| Formula | Space group | Case | Functional | Remark | Surface formation energy [J/m2] | expt. |
|---|---|---|---|---|---|---|
| rhombohedral C₂HfTaV(11-20) surface | #160 | 4.7 Å film | HSE03 | doubtful: it includes the strain energy of another functional's geometry | 3.15 | - |
| tetragonal BeN₂OSr₃(110) surface | #123 | 13.2 Å film | HSE06 | - | 0.56 | - |
| Y5PdIn4 | P4/mmm | (101) surface, 10.3 Å film | PET-OMAD-S (machine-learned potential) | - | 1.15 | - |
| rhombohedral CuHfNS(11-20) surface | #166 | 9.0 Å film | LDA | doubtful: it includes the strain energy of another functional's geometry | 1.42 | - |
| UCu2Si2 | I4/mmm | (100) surface, 5.8 Å film | GGA-PBEsol | - | 2.08 | - |
| trigonal LaO₆PbSb(11-20) surface | #149 | 8.2 Å film | r²SCAN | - | 1.20 | - |
| Zr | Fm-3m | (110) surface, 7.9 Å film | EAM (force field) | - | 1.63 | Zr (α (hcp), P63/mmc): mean surface energy 1.9 J/m² |
| rhombohedral Ag₂AlY₄Zn(10-10) surface | #166 | 4.4 Å film | r²SCAN+SOC | doubtful: it includes the strain energy of another functional's geometry | 1.21 | - |